First-principles data

product complex of the gas-phase protolysis Co(EtCp)2 + HCl → Co(EtCp)Cl + EtCpH, doublet; EtCpH: 1-ethylcyclopentadiene; ωB97X-D3(BJ); H-C distance (bond that the reaction forms): 1.10 Å; H-C Mayer bond order (bond that the reaction forms): 0.90
reactant complex of the gas-phase protolysis Ir(cod)Cp + HI → Ir(cod)I + CpH, singlet; cod: 1,5-cyclooctadiene; ωB97X-D3(BJ); H-C distance (bond that the reaction forms): 2.66 Å; H-C Mayer bond order (bond that the reaction forms): 0.00
Sn(CH$_{3}$)$_{3}$I + HI → Sn(CH$_{3}$)$_{2}$I$_{2}$ + CH$_{4}$ TS (protolysis, gas phase), on the S = 0 spin surface; ωB97X-D3(BJ); H-C distance (forming bond): 1.44 Å; H-C Mayer bond order (forming bond): 0.32
reactant complex (RC) of the protolysis Pt(CH$_{3}$)F(CO)$_{2}$(g) + HF(g) → PtF$_{2}$(CO)$_{2}$(g) + CH$_{4}$(g), spin-zero state; ωB97X-D3(BJ); H-C distance (bond that the reaction forms): 4.12 Å; H-C Mayer bond order (bond that the reaction forms): 0.00
the transition state of the gas-phase protolysis NiCp2 + CH3SH → Ni(CH3S)Cp + CpH, triplet path; ωB97X-D3(BJ); H-C distance (forming bond): 1.34 Å; H-C Mayer bond order (forming bond): 0.48